Calculated properties

| Crystal | Space group | System | Method | Remark | Result |
|---|---|---|---|---|---|
| LaRu2Ge2 | No. 139 | - | PET-OMAD-S (machine-learned potential) | - | lowest q = 0 optical phonon frequency ν_opt (minus sign if imaginary) 82.08 cm-1 |
| HfSiC2 | No. 186 | - | PET-OMat-S (machine-learned potential) | - | lowest q = 0 optical phonon frequency ν_opt (minus sign if imaginary) 35.21 cm-1 |
| NaGeNO | No. 59 | - | MACE-MPA-0 (machine-learned potential) | - | lowest q = 0 optical phonon frequency ν_opt (minus sign if imaginary) -289.0 cm-1 |
| CuPN2 | No. 122 | -2.4% biaxial strain parallel to (110), zero out-of-plane strain | PBEsol | - | lowest q = 0 optical phonon frequency ν_opt (minus sign if imaginary) 116.9 cm-1; average ε∞ 6.819; zero-frequency electronic refractive index (directional average) 2.611 |
| Ga4Al2N3P3 | No. 156 | - | PET-OMAD-S (machine-learned potential) | - | lowest q = 0 optical phonon frequency ν_opt (minus sign if imaginary) 50.41 cm-1 |
| V3C2N | Immm | +1.5% biaxial strain in the (001) plane | MACE-MPA-0 (machine-learned potential) | - | lowest q = 0 optical phonon frequency ν_opt (minus sign if imaginary) 75.13 cm-1 |
| 2H-YCuO2 | P63/mmc | at 10 GPa | PBEsol | - | lowest q = 0 optical phonon frequency ν_opt (minus sign if imaginary) 15.81 cm-1 |
| BaB2SiTe6 | P1 | - | PBEsol | - | lowest q = 0 optical phonon frequency ν_opt (minus sign if imaginary) 45.59 cm-1; average ε∞ 10.46; zero-frequency electronic refractive index (directional average) 3.233 |
| Ta3AlC2 MAX phase | - | uniaxial strain ∥ [0001]: +1.5%, transverse dimensions constant | PBEsol | - | lowest q = 0 optical phonon frequency ν_opt (minus sign if imaginary) 47.39 cm-1 |
| SiGe | No. 187 | +3.6% shear, axes [0001] and [11-20] | GFN1-xTB (tight binding) | - | lowest q = 0 optical phonon frequency ν_opt (minus sign if imaginary) 49.69 cm-1 |
| InAl5As3Sb3 | P3m1 | -1.5% biaxial strain in the (11-20) plane, other dimensions held | HSE06 | - | lowest q = 0 optical phonon frequency ν_opt (minus sign if imaginary) 34.23 cm-1 |
| TiSe2 | No. 136 | - | LDA | - | lowest q = 0 optical phonon frequency ν_opt (minus sign if imaginary) 30.43 cm-1 |
| BiTlSe3 | No. 160 | - | r2SCAN+D3(BJ) | - | lowest q = 0 optical phonon frequency ν_opt (minus sign if imaginary) 28.14 cm-1 |
| CuNi4Al5 | No. 123 | - | PET-OMat-S (machine-learned potential) | - | lowest q = 0 optical phonon frequency ν_opt (minus sign if imaginary) 92.11 cm-1 |
| InGaBi2 | No. 115 | - | r2SCAN | metallic, and in good metals electrons carry most of the heat; the lattice part leaves out scattering by electrons, so may be too high | lowest q = 0 optical phonon frequency ν_opt (minus sign if imaginary) 28.14 cm-1; average lattice thermal conductivity at 300 K 7.346 W/mK; lattice thermal conductivity κ⊥ (normal to c) at 300 K 7.408 W/mK; c-axis lattice thermal conductivity at 300 K 7.222 W/mK; orientation-averaged phonon thermal conductivity at 300 K for isotopically pure material 7.366 W/mK |
| BaPdAgZn | R3m | - | HSE06 | - | lowest q = 0 optical phonon frequency ν_opt (minus sign if imaginary) 53.41 cm-1 |